We ran PBE+D3 on a two-dimensional crystal of monoclinic Bi₃SbTe₆ [Cm] (2 ML) (remark: doubtful) and found that its electron affinity χ is 4.46 eV.
We ran PBEsol on the (100) surface of HgZn2SeTe2 [Imm2] (8.6 Å film) and found that its electron affinity χ is 4.08 eV.
We ran r2SCAN on a trigonal InGaAsSb(112̄0) slab [P3m1] (d_slab = 4.3 Å) and found that its electron affinity χ is 3.77 eV.
We ran PBEsol on a tetragonal ordered Hg₀.₂Mg₀.₈Te(100) slab [I4̄] (d_slab = 5.1 Å) and found that its electron affinity χ is 3.68 eV.